Calculated properties

1. Ge2MoN4 (No. 194): DFT (r2SCAN) calculated density 6.15 g/cm3, crystal binding energy relative to isolated atoms 5.00 eV atom⁻¹
2. ThPt5Si (No. 123): DFT (r2SCAN) calculated density 16.86 g/cm3, energy relative to competing phases 21 meV/atom, crystal binding energy relative to isolated atoms 6.54 eV atom⁻¹, N(E_F) 0.27 per eV per atom
3. Tl5Nb4Se8 (No. 6): r²SCAN+rVV10 calculated density 8.02 g/cm3, crystal binding energy relative to isolated atoms 4.34 eV atom⁻¹, N(E_F) 0.196 per eV per atom
4. GeW2TeSe4 (P3): DFT (r2SCAN) calculated density 7.09 g/cm3, crystal binding energy relative to isolated atoms 4.47 eV atom⁻¹
5. Ir2Nb9N8 (No. 160): DFT (LDA) calculated density 10.40 g/cm3, energy relative to competing phases 79 meV/atom, N(E_F) 0.30 per eV per atom
6. ScV2N (No. 129): DFT (r2SCAN) calculated density 5.27 g/cm3, energy relative to competing phases 28 meV/atom, crystal binding energy relative to isolated atoms 5.60 eV atom⁻¹, N(E_F) 0.68 per eV per atom
7. Hf2Au2N (No. 164): DFT (r2SCAN) calculated density 15.42 g/cm3, energy relative to competing phases 161 meV/atom, crystal binding energy relative to isolated atoms 5.84 eV atom⁻¹, N(E_F) 0.68 per eV per atom
8. ZnSc4Ga2SnS12 (No. 4): DFT (r2SCAN) calculated density 3.12 g/cm3, energy relative to competing phases 47 meV/atom, crystal binding energy relative to isolated atoms 4.54 eV atom⁻¹
9. Sc4GeSi2Te (No. 63): r²SCAN+rVV10 calculated density 4.52 g/cm3, crystal binding energy relative to isolated atoms 5.13 eV atom⁻¹, N(E_F) 0.485 per eV per atom
10. SiCH2 (No. 156): DFT (r2SCAN) calculated density 1.66 g/cm3, energy relative to competing phases 60 meV/atom, crystal binding energy relative to isolated atoms 4.42 eV atom⁻¹
11. Co2Ni2N (No. 51): DFT (r2SCAN) calculated density 8.24 g/cm3, energy relative to competing phases 106 meV/atom, crystal binding energy relative to isolated atoms 4.63 eV atom⁻¹, N(E_F) 0.47 per eV per atom
12. AlCr2O6 (No. 136): DFT (r2SCAN) calculated density 4.56 g/cm3, energy relative to competing phases 73 meV/atom, crystal binding energy relative to isolated atoms 5.39 eV atom⁻¹, N(E_F) 0.28 per eV per atom
13. ZnAl4P2Se4 (No. 21): DFT (r2SCAN) calculated density 3.65 g/cm3, energy relative to competing phases 5 meV/atom, crystal binding energy relative to isolated atoms 3.87 eV atom⁻¹
14. Na7O2(PO4) (No. 33): DFT-PBEsol calculated density 2.51 g/cm3
15. RbB4CN3 (No. 63): DFT (r2SCAN) calculated density 2.36 g/cm3, energy relative to competing phases 1 meV/atom, crystal binding energy relative to isolated atoms 6.27 eV atom⁻¹
16. ScTaN2 (No. 194): DFT (r2SCAN) calculated density 9.84 g/cm3, energy relative to competing phases -77 meV/atom, crystal binding energy relative to isolated atoms 7.23 eV atom⁻¹